According to r²SCAN+rVV10, Ba2Ag2NpS5 (C2/m) has a phonon cutoff frequency of 315 cm⁻¹, a maximum ωLO(Γ) of 314 cm⁻¹, a phonon band center of 154 cm⁻¹, an equivalent Debye temperature for the first phonon frequency moment of 296 K, a width of the largest phonon bandgap of 48 cm⁻¹ and a zero-point vibrational energy (ZPVE) of 28.7 meV per atom.
According to r²SCAN+SOC, p-type carriers in Cu₂BeSiTe₄ (I-42m) (remark: The undoped crystal's own electrons and holes change the coefficient by 10 μV/K or more up to 10¹⁸ per cm³ at 300 K, up to 10¹⁹ at 600 K and up to 10²⁰ at 900 K, and the second set's often at heavier doping and lower temperature too. Those values, of which some even have their sign reversed, hang on the gap, and on giving electrons and holes the same relaxation time. r2SCAN usually makes a gap too narrow. HSE06 gives these bands a gap of 0.64 eV) has a Seebeck coefficient at 600 K and a carrier concentration of 1e+18 cm⁻³ of -5 μV/K, a Seebeck coefficient at 600 K and a carrier concentration of 1e+19 cm⁻³ of 201 μV/K, a Seebeck coefficient at 600 K and a carrier concentration of 1e+20 cm⁻³ of 163 μV/K and a Seebeck coefficient at 600 K and a carrier concentration of 1e+21 cm⁻³ of 69 μV/K.
At the r²SCAN+SOC level, Ag₃NbS₄ (P-43m) shows an intrinsic carrier density at 900 K of 4.6e+15 cm^-3.
At the r2SCAN level, EuRu2As2 (I4/mmm) shows a shortest Ru–As bond length of 2.42 Å and a shortest Eu–As bond length of 3.30 Å.
According to r2SCAN, ZnGaAlS4 (I-4) has a V/N of 21 Å3/atom.
At the r2SCAN level, zhangpeishanite (barium fluorochloride) (absolute temperature 600 K) shows a frequency below which phonons contribute 50% of κL of 52 cm⁻¹ and a frequency below which phonons contribute 90% of κL of 132 cm⁻¹.
According to r²SCAN+SOC, Cd₂Sn₂Sb₃As (C2) (remark: The undoped crystal's own electrons and holes change the coefficient by 10 μV/K or more up to 10¹⁹ per cm³ at 300 K, up to 10¹⁹ at 600 K and up to 10²⁰ at 900 K, and the second set's often at heavier doping and lower temperature too. Those values, of which some even have their sign reversed, hang on the gap, and on giving electrons and holes the same relaxation time. r2SCAN usually makes a gap too narrow. HSE06 gives these bands a gap of 0.04 eV) has a thermoelectric power of the undoped crystal along its lowest-resistivity direction at 300 K of -67 μV/K, a thermoelectric power of the undoped crystal along its lowest-resistivity direction at 600 K of -67 μV/K, a thermoelectric power of the undoped crystal along its lowest-resistivity direction at 900 K of -79 μV/K, an intrinsic Seebeck coefficient along the second most conductive axis at 300 K of -69 μV/K, an intrinsic Seebeck coefficient along the second most conductive axis at 600 K of -78 μV/K and an intrinsic Seebeck coefficient along the second most conductive axis at 900 K of -99 μV/K.
According to r2SCAN, Sr₅NbN₄F₂ (Amm2) (remark: has imaginary modes) has a largest imaginary phonon frequency of -62 cm⁻¹.
At the r2SCAN level, wurtz-stannite Cu₂FeSiS₄ (absolute temperature 300 K) shows a κL,a of 5.8 W m⁻¹ K⁻¹, a lattice thermal conductivity along the b axis of 5.7 W m⁻¹ K⁻¹ and a κL,c of 6.5 W m⁻¹ K⁻¹.
According to r²SCAN+U and HSE06, HfV₃O₉ (Cc) has a maximum longitudinal piezoelectric stress coefficient of 0.23 C m⁻², a largest longitudinal piezoelectric charge coefficient of 3.5 pC/N, a maximum shear piezoelectric charge constant of 4.6 pC/N, a hydrostatic d coefficient magnitude of 4.6 pC/N, a maximum longitudinal piezoelectric voltage coefficient of 31.6 mV m/N and a maximum thickness-mode electromechanical coupling coefficient k_t² of 0.8 %.
According to r²SCAN+U, LiMnF₄ (P2₁/c) has a centroid of the Li-projected phonon DOS of 312 cm⁻¹, a centroid of the Mn-projected phonon DOS of 303 cm⁻¹ and a centroid of the F-projected phonon DOS of 299 cm⁻¹.
At the r²SCAN+SOC level, holes in CuInGeSe4 (I-4) (remark: The undoped crystal's own electrons and holes change the coefficient by 10 μV/K or more up to 10¹⁸ per cm³ at 900 K, and the second set's often at heavier doping and lower temperature too. Those values hang on the gap, and on giving electrons and holes the same relaxation time. r2SCAN usually makes a gap too narrow. HSE06 gives these bands a gap of 1.64 eV) shows a Seebeck coefficient at 900 K and a carrier concentration of 1e+18 cm⁻³ of 658 μV/K, a Seebeck coefficient at 900 K and a carrier concentration of 1e+19 cm⁻³ of 560 μV/K, a Seebeck coefficient at 900 K and a carrier concentration of 1e+20 cm⁻³ of 366 μV/K and a Seebeck coefficient at 900 K and a carrier concentration of 1e+21 cm⁻³ of 187 μV/K.